Calculated properties

We ran MACE-MPA-0 (machine-learned potential) on the (111) surface plane of cubic disilver oxide [Pn-3m] (film 5.4 angstroms in thickness) and found that its E_surf is 0.50 J/m2.
We ran PBEsol on the (100) surface plane of AlN3Nb2 [C2/m] (film 9.3 angstroms in thickness) and found that its E_surf is 2.88 J/m2.
When the (11-20) surface plane of CdPSbSn [R3m] (film 4.4 angstroms in thickness) is calculated with PBE+D3 (remark: doubtful: it includes the strain energy of another functional's geometry), the E_surf is 0.52 J/m2.
In the lab, Ni (Fm-3m) shows a mean surface energy of 1.82 J/m². When the (001) surface plane of face-centered cubic nickel (film 5.2 angstroms in thickness) is calculated with LDA (remark: doubtful: it includes the strain energy of another functional's geometry), the E_surf is 2.93 J/m2.
We ran LDA on the (010) surface plane of indium monoantimonide [Pmmn] (film 6.1 angstroms in thickness) (remark: doubtful) and found that its E_surf is 0.42 J/m2.
We ran rigid-ion Morse (force field) on the (100) surface of ZnSnO3 [C2/m] (19.0 Å film) and found that its E_surf is 1.03 J/m2.
When the (11-20) surface plane of ordered CdS0.8Te0.2 [R3m] (film 8.4 angstroms in thickness) is calculated with PBEsol, the E_surf is 0.32 J/m2.
Measurements on MgO (Fm-3m) find a mean surface energy of 1 J/m² (298 K). We ran PBE on the (110) surface of MgO [F-43m] (9.6 Å film) (remark: doubtful: it includes the strain energy of another functional's geometry) and found that its E_surf is 1.37 J/m2.
When the (010) surface of Ni3Te2 [P21/m] (7.6 Å film) is calculated with LDA (remark: doubtful: it includes the strain energy of another functional's geometry), the E_surf is 1.04 J/m2.
When the (11-20) surface plane of BaNa9 [P-6m2] (film 3.9 angstroms in thickness) is calculated with PET-OMat-S (machine-learned potential), the E_surf is 0.19 J/m2.
We ran PBE on the (110) surface plane of zinc-blende gallium mononitride [F-43m] (film 6.4 angstroms in thickness) and found that its E_surf is 1.68 J/m2.
Experiment gives the (110) surface of ZnSe (F-43m) a surface energy of 0.6 J/m² ((110) face, fracture energy, fracture experiments). When the (110) surface plane of zinc-blende ZnSe [F-43m] (film 6.1 angstroms in thickness) is calculated with Stillinger-Weber (force field), the E_surf is 0.95 J/m2.
We ran PET-MAD-S 1.6 (machine-learned potential) on the (010) surface of HfTiSi2 [Pmc21] (10.3 Å film) and found that its E_surf is 2.48 J/m2.
We ran PET-MAD-S 1.6 (machine-learned potential) on the (11-20) surface plane of ordered Ga0.5Al0.5P [R3m] (film 3.9 angstroms in thickness) and found that its E_surf is 0.77 J/m2.
We ran PBEsol on the (001) surface plane of cesium monosilicide [Cmcm] (film 5.8 angstroms in thickness) and found that its E_surf is 0.38 J/m2.
When the (110) surface plane of CaLi2Si [P4/mmm] (film 7.5 angstroms in thickness) is calculated with PBE, the E_surf is 0.35 J/m2.
In the lab, Si3N4 (phase not stated) shows a mean surface energy of 1.8 J/m² (powder, clean, not oxidised). We ran PBE+D3 on the (0001) surface plane of beta-trisilicon tetranitride [P63/m] (film 5.9 angstroms in thickness) (remark: doubtful: it includes the strain energy of another functional's geometry) and found that its E_surf is 2.95 J/m2.
When the (100) surface plane of CGe2Si2Sn [Imm2] (film 5.6 angstroms in thickness) is calculated with PET-OMat-S (machine-learned potential), the E_surf is 1.01 J/m2.
When the (001) surface plane of CHf5N4 [I4/m] (film 9.1 angstroms in thickness) is calculated with MACE-MPA-0 (machine-learned potential), the E_surf is 1.50 J/m2.
As measured, ZrO2 (monoclinic, P21/c) has a mean surface energy of 3.4 J/m² (surface enthalpy, anhydrous surface, averaged over facets, calorimetry on nanoparticles). When the (100) surface plane of rutile-type zirconium(IV) oxide [P42/mnm] (film 12.3 angstroms in thickness) is calculated with SevenNet-l3i5 (machine-learned potential), the E_surf is 1.07 J/m2.
We ran PBE on the (111) surface plane of CaF2-type cobalt disilicide (film 15.4 angstroms in thickness) (remark: doubtful: it includes the strain energy of another functional's geometry) and found that its E_surf is 1.47 J/m2.
When the (010) surface plane of Hg2SSe2Zn [Cm] (film 8.5 angstroms in thickness) is calculated with PBEsol (remark: doubtful: it includes the strain energy of another functional's geometry), the E_surf is 0.32 J/m2.
We ran PBEsol on the (010) surface plane of h-Al2Ti (film 6.0 angstroms in thickness) and found that its E_surf is 1.75 J/m2.
We ran LDA on the (001) surface of LiAlO2 [P41212] (9.4 Å film) (remark: doubtful: it includes the strain energy of another functional's geometry) and found that its E_surf is 1.83 J/m2.